First-principles data

gas-phase dissociative ionization e⁻ + MnCp(CO)(NCMe) → MnCp(CO) + MeCN⁺ + 2 e⁻, NCMe: acetonitrile by B2GP-PLYP-D3(BJ)//ωB97X-D3(BJ) (remark: not checked against measurements; a ground state's spin is unsure; spin-contaminated) => minimum energy thermochemically required for the reaction at 0 K 12.70 eV
gas-phase dissociative electron attachment e⁻ + NiCl2(tmeda) → NiCl2⁻ + tmeda, tmeda: tetramethylethylenediamine by ωB97M-V//ωB97X-D3(BJ) (remark: not checked against measurements) => minimum energy thermochemically required for the reaction at 0 K -0.56 eV
gas-phase dissociative ionization e⁻ + ScH(NEtMe)2 → ScH(NEtMe)⁺ + NEtMe + 2 e⁻ by PBE0-D3(BJ)//ωB97X-D3(BJ) (remark: not checked against measurements) => minimum energy thermochemically required for the reaction at 0 K 9.22 eV
gas-phase dissociative electron attachment e⁻ + ScEt2(NH2) → ScEt2 + NH2⁻ by r²SCAN-D4//ωB97X-D3(BJ) (remark: not checked against measurements) => minimum energy thermochemically required for the reaction at 0 K 3.81 eV
the gas-phase dissociative ionization e⁻ + W(CO)4(py) → W(CO)4⁺ + pyridine + 2 e⁻, py: pyridine by PBE0-D3(BJ)//ωB97X-D3(BJ) (remark: not checked against measurements) => minimum energy thermochemically required for the reaction at 0 K 10.01 eV
gas-phase dissociative electron attachment e⁻ + Co(CO)2(NO)(py) → Co(CO)2(py) + NO⁻, py: pyridine by B2GP-PLYP-D3(BJ)//ωB97X-D3(BJ) (remark: not checked against measurements; spin-contaminated) => minimum energy thermochemically required for the reaction at 0 K 2.04 eV
the gas-phase dissociative electron attachment e⁻ + SbCl2(NEt2) → SbCl(NEt2) + Cl⁻ by r²SCAN-D4//ωB97X-D3(BJ) (remark: not checked against measurements) => minimum energy thermochemically required for the reaction at 0 K -0.08 eV
gas-phase ion-pair formation e⁻ + SiH2(NMe2)2 → SiH2(NMe2)⁻ + NMe2⁺ (rearranged) + e⁻ by r²SCAN-D4//ωB97X-D3(BJ) (remark: not checked against measurements) => minimum energy thermochemically required for the reaction at 0 K 8.61 eV